First-principles data

* reaction Ru(CF3C(O)CC(CF3)O)(hfac)* → Ru(hfac)* + CF3C(O)CC(CF3)O* on Ru(0001), hfac: hexafluoroacetylacetonate: RPBE//rev-vdW-DF2 (remark: the barrier may be too low, as DFT didn't follow the whole path; DFT didn't follow the whole path) activation barrier relative to the adsorbed reactant 0.91 eV
* the gas-phase reaction Mo2O4F4 → 2 MoO2F2: ωB97M-V//PBE0-D3(BJ) (remark: not checked against measurements) heat of dissociation at 298 K 34.2 kJ/mol
* monoclinic InGaZnO4 (#10), Ir substitutional on Ga (IrGa), Ga and Zn ordered in rows, charge +3, spin 1/2, about Cs symmetry, nucleus: O with 1 Ir at 1.79 Å, 1 Ga at 2.10 Å and 1 Zn at 2.22 Å, 1.79 Å from the atom with the most spin, mean of 2 alike: HSE ¹⁷O principal hyperfine coupling constant (smallest in magnitude) 11.6 MHz, ¹⁷O principal hyperfine coupling constant (middle by magnitude) 13.5 MHz, principal component of A(¹⁷O) with the largest absolute value -68.4 MHz, core contribution to the ¹⁷O Fermi contact term 21.6 MHz
* a free-standing (100) film of 6 cation layers cut from monoclinic (P21/c) ZrO2, with 1 × (O replaced by 2 F) on each face per 28 Å² cell: HSE06 on r2SCAN+rVV10 geometries (remark: not checked against measurements; the k-mesh can miss a band edge) IP (average of both sides) 9.82 eV, χ (mean of both faces) 4.43 eV, computed bandgap energy (counting any surface states) 5.4 eV
* the transition state for diffusion of F into the Si-terminated TaSi2(10-12) surface, 1.0 F atoms/nm², between its most stable site on the surface and that up to 2.15 Å deep: rev-vdW-DF2 maximum displacement of the host atoms 1.34 angstrom, energy cost of distorting the host lattice 2.26 eV
* one Hf atom filling a single Ni vacancy 0.7 Å beneath the Si-terminated (111) facet of NiSi2: rev-vdW-DF2 h_Hf above the clean-surface top atomic plane -0.10 angstrom, off-center displacement of Hf 0.62 angstrom, shortest d(Hf–Si) 2.66 angstrom, Hf Bader charge 1.26 e, maximum displacement of the host atoms 0.61 angstrom
* dimerized Si(100)-(2×1) surface saturated with one H atom per dimer atom, SnCl4 adsorbed, 1.18 nm² cell: transition-state theory on r2SCAN+rVV10 (remark: not checked against measurements) log10 of the rate constant for non-dissociative desorption in s⁻¹ at 150 °C 12.8
* CoCp2 adsorbed on bare C54-TiSi2(001), coverage 0.64 per nm², intact: rev-vdW-DF2 (remark: not checked against measurements; partly dissociated, with a bond stretched by over 18%; the thin slab distorts; the surface is metastable, as it has a lower form) ΔE_ads (negative means binding) -3.08 eV
* isolated slab with 8 metal-atom layers built from bulk antipolar Pbca Hf0.5Zr0.5O2 in the (010) orientation, indexed on a 10.0 × 5.2 × 5.1 Å cell, Hf and Zr in alternate planes, bare: r2SCAN+rVV10 (remark: not checked against measurements) E_surf (mean of both faces) 2.1 J/m2, energy above the bulk monoclinic (P21/c) polymorph 435.3 meV per cation, energy of the uncleaved crystal above the bulk monoclinic phase (space group P21/c) 21.6 meV per cation, unsigned vacuum potential jump ΔV_vac between opposite faces 0.98 eV
* dissociative electron attachment to gas-phase CoBr(CO)2 producing CoBr(CO)⁻ and CO: ωB97M-V//ωB97X-D3(BJ) (remark: not checked against measurements; spin-contaminated) 0 K thermochemical threshold energy -0.82 eV
* gas-phase reaction Mo(NEtMe)5 → MoH(NEtMe)4 + MeN=CHMe: ωB97M-V//PBE0-D3(BJ) (remark: not checked against measurements) molar enthalpy of reaction, Δ_rH_m, at 298 K 92.5 kJ/mol, Gibbs free energy of reaction at 298 K and 1 bar 33 kJ/mol, Gibbs free energy of reaction at 500 K and 1 bar -8 kJ/mol, Gibbs free energy of reaction at 700 K and 1 bar -48 kJ/mol
* the gas-phase reaction Cu(iPr-amd) → CuH + CH3CH(CH3)NC(CH3)NC(CH3)CH3, iPr-amd: N,N'-diisopropylacetamidinate: r2SCAN-D4//PBE0-D3(BJ) (remark: the same calculation in ωB97M-V missed its lab check on main-group barriers; the saddle lies below the separated products) Eyring activation enthalpy at 298 K (single step) 26.1 kJ/mol
* clean monoclinic HfO2(-111) surface, one impact of a neutral 15 eV Ar atom, incident along the normal, on a line that passes 0.80 Å from O 1.2 Å below the top and 1.59 Å from Hf 1.2 Å below the top, slab at 0 K, depths below the host's highest atom, negative above it: r2SCAN molecular dynamics (remark: the total energy wasn't well conserved; one trajectory, not a mean) projectile KE after 53.2 fs 1.51 eV, projectile KE after 75.5 fs 1.56 eV, projectile KE after 114.5 fs 2.74 eV, projectile KE after 132.5 fs 2.92 eV, projectile KE after 150.5 fs 2.93 eV, projectile KE after 186 fs 2.91 eV
* amorphous MgAl2O4, reaction Al-O + H2O → Al-OH + H-O of one molecule with one Al-O bond, at one 1.83 Å bond picked for a low transition state, with the attacked Al bonded to 4 O, and the leaving O to 3 Al at angles of 112° and 131° to the bond: PBE0-D3(BJ) on r2SCAN+rVV10 geometries (remark: barely checked against measurements; a learned potential made the glass; other bonds change too; probably about 0.2 eV too low, to judge by coupled cluster on molecules; the search is unsure in glasses with a metal; includes a lasting rearrangement of the glass) relative TS energy ΔETS (w.r.t. the gas-phase reactant and guest-free glass) -0.07 eV
* interstitial H in amorphous In-Ga-Zn-O with an In:Ga:Zn atomic ratio of 1:2:1, 171-atom sample no. 5: r2SCAN + transition-state theory (remark: a learned potential made the glass; the activation energy is too high, to judge by measurements) lg(D / cm² s⁻¹) at 100 °C for q = +1 -16.0, lg(D / cm² s⁻¹) at 200 °C for q = +1 -13.0, lg(D / cm² s⁻¹) at 300 °C for q = +1 -11.0, lg(D / cm² s⁻¹) at 400 °C for q = +1 -9.7
* gas-phase oxidative addition of HCl to MoI4 to form MoHClI4: ωB97X-D3(BJ) Hirshfeld charge of Mo in the first reactant 0.34 e, internuclear distance of the reacting Cl–H bond in the second reactant 1.28 angstrom, Cl–H Mayer bond order in the second reactant (reacting bond) 0.99, Hirshfeld partial charge on the Cl atom of the second reactant -0.13 e
* β-Ga2O3(010), hydroxylated, terminal OH 5.8 nm⁻², bridging OH 5.8 nm⁻², reaction OH* + aniline → NHPh* + H2O (surface group's replacement), 1.37 nm² cell: RPBE//r2SCAN+rVV10 (remark: not checked against measurements; a higher saddle may lie on the way; the barrier may be largely the molecule's release from another site) transition-state energy relative to the adsorbed state 1.06 eV, ETS relative to separated reactants 0.98 eV, reverse activation energy from the adsorbed products 0.03 eV, overall energy barrier including desorption (largest rise from any state to a later one) 1.06 eV
* O-deficient site (V_O) with 2 H added, close to the a-HfO2/a-In2O3 interface, 2.0 Å into the amorphous HfO2 from interface 1: TASK (remark: one site in one model; shallow levels aren't counted; the passivant doesn't stay bonded at the defect) equilibrium charge state over the entire bandgap of amorphous In2O3 4 e
* Si3N4, recoiling N atom, β-Si3N4 structure, off the threefold axes, bonded to 3 Si, 182-atom cell at 0 K, kicked along [-0.5 1 -0.5 -0.02], 62° from pointing at a bonded neighbour, on a line that passes 0.0 Å from the N atom 4.8 Å ahead: r2SCAN molecular dynamics (remark: not checked against measurements; from the kinematics of one head-on collision with a free atom) minimum incident Xe ion energy to transfer the threshold displacement energy (any surviving defect) 81.5 eV, threshold electron energy for any lasting knock-on damage 157 keV
* OH/4H-SiC(0001) (1 OH per surface Si site), etch step (*C)3Si(OH) + HBr(g) → (*C)3SiBr + H2O(g) (HBr replacing OH), 0.98 nm² cell: RPBE//r2SCAN+rVV10 (remark: r2SCAN+rVV10 missed its lab check on barriers; a higher saddle may lie on the way; on the hexagonally stacked one of this polytype's two terraces; the saddle covers only a later part of the step; the saddle covers only part of the step; the saddle may be that of another motion) reverse activation energy relative to the adsorbed products 1.72 eV
* the gas-phase dissociative electron attachment e⁻ + SbH2(SMe) → SbH(SMe)⁻ + H: r2SCAN-D4//ωB97X-D3(BJ) (remark: not checked against measurements) 0 K thermochemical threshold energy 1.15 eV
* N vacancy close to the Si(001)/Si4O5N2 interface, 1.9 Å into the amorphous Si4O5N2 from interface 2, at a site bonded to 3 Si: TASK (remark: one site in one model; the defect moves or rebonds away from this site; a lower state of another sort isn't counted; the same calculation in HSE06 missed its lab check) Hubbard U of the defect level, U_eff, with q = 0 as the middle charge state -0.14 eV
* F-containing a-Al2O3 after O → 2 F exchange at 3.6 O/nm² (rearranged structure), 1.11 nm² cell: rev-vdW-DF2//r2SCAN+rVV10 (remark: a rebuilt layer, which a real surface needn't reach; one patch of a glass that a learned potential made) shift of the vacuum level from the unmodified surface, relative to the potential deep in the slab 0.28 eV
* the gas-phase dissociative ionization e⁻ + RuH(CO)2 → Ru(CO)2⁺ + H + 2 e⁻: r2SCAN-D4//ωB97X-D3(BJ) (remark: not checked against measurements) 0 K thermochemical threshold energy 10.26 eV
* thermal ALD of IrSi on Si-terminated IrSi(011) (axes b < a < c) from IrCl3, then SiCl4, then H2, doses: 10 Pa for 2 s then 100 Pa for 10 s then 100 Pa for 10 s, with 5 s purges: a mean-field microkinetic model on r2SCAN+rVV10//rev-vdW-DF2 (worse than guessing on published processes) (remark: this model missed its lab check; growth from the precursor alone may be false; some by-products' volatility is assumed; saturation is unsure, as dense layers rebuild the surface; no growth of IrSi; that may be false, as this functional puts deposition too far uphill; not yet steady) net Ir growth per cycle at 100 °C 0.074 atoms/nm², net Si growth per cycle at 100 °C 0.00 atoms/nm²
* a-SiO2 slab with 4.1 surface OH per nm², reaction [C2H3O2]* + WF6 → F* + [C2H3O2]WF5 at a full inhibitor layer of acetic acid (bound by AcOH + OH* → C2H3O2* + H2O; 3.4 per nm²), 1.45 nm² cell: r2SCAN+rVV10 (remark: an unconfirmed saddle; one patch of a glass that a learned potential made; the slab has a lower form) TS bond length of the reacting W–O pair 2.21 angstrom, TS bond length of the reacting F–Si pair 1.92 angstrom, TS bond length of the reacting W–F pair 2.07 angstrom, TS bond length of the reacting O–Si pair 1.84 angstrom
* the gas-phase dissociative ionization e⁻ + Hnacnac → CH3NHCCHC(CH3)NCH3⁺ + CH3 + 2 e⁻, parent molecule: N,N'-dimethyl-2,4-pentanediimine (enamine): ωB97M-V//ωB97X-D3(BJ) 0 K thermochemical threshold energy 10.08 eV
* tetragonal ScAg4 (#87), r2SCAN structure: PBEsol + Boltzmann transport with a constant mean free path (remark: not checked against measurements) transverse orbital magnetoresistance Δρ/ρ at Bλ = 100 T nm (averaged over three axes) 1.2 %, transverse orbital magnetoresistance Δρ/ρ at Bλ = 1000 T nm (averaged over three axes) 31 %, ordinary (orbital) longitudinal magnetoresistance averaged over three axes at a field–mean-free-path product of 100 T nm 0.73 %, ordinary (orbital) longitudinal magnetoresistance averaged over three axes at a field–mean-free-path product of 1000 T nm 15 %
* orthorhombic Pca2_1 Hf0.5Zr0.5O2 with La and Si on 12.5% and 6.25% of the cation sites and compensating V_O on 3.12% of the O sites, stress-free, one quasi-random Hf13Zr13La4Si2O62 cell, single domain, axis 1 the long one and 3 along the polarization as counted from fluorite: HSE (remark: not checked against measurements; the polar phase is strongly distorted; functionals disagree widely) 33 component of the piezoelectric strain tensor d 4.4 pm/V, effective thin-film piezoelectric constant d33,f, clamped in plane, along c 1.70 pm/V
* cubic perovskite SrTiO3, W substitutional on Sr (WSr): r2SCAN with HSE06 band edges + a polaron self-interaction correction (remark: a charge may not be stable) zero-phonon line (ZPL) for hole capture at q = +3 2.58 eV, reorganisation energy λ for hole capture by a centre of charge +3 0.92 eV, mean phonon energy ħω for hole capture at q = +3 68 meV, Huang–Rhys factor (lower bound) for hole capture in the +3 charge state 13.5, classical hole capture barrier from the configuration coordinate diagram (initial charge +3) 0.74 eV, emission FWHM at 300 K for hole capture in charge state +3 0.64 eV
* O vacancy that has trapped two H in amorphous In–Ga–Zn oxide of composition In:Ga:Zn = 5:1:3, Fermi level at the conduction band minimum, against ½O2 and ½H2: r²SCAN (remark: a learned potential made the glass; not checked against measurements) standard deviation of the site-dependent formation energy for the charge state q = +2 0.34 eV, standard deviation of the site-dependent formation energy for the charge state q = 0 0.62 eV
* gaseous MoO2Cl(NEt2), name: chloro(diethylamido)dioxomolybdenum: binary-encounter-Bethe (BEB) theory on Hartree-Fock orbitals with an ωB97M-V threshold (remark: not checked against measurements; Hartree-Fock's electronic state may differ from DFT's) Maxwellian electron-impact ionization rate coefficient at Te = 2 eV 2.6e-16 m³/s, Maxwellian electron-impact ionization rate coefficient at Te = 3 eV 2.5e-15 m³/s, Maxwellian electron-impact ionization rate coefficient at Te = 5 eV 2e-14 m³/s, Maxwellian electron-impact ionization rate coefficient at Te = 10 eV 1.2e-13 m³/s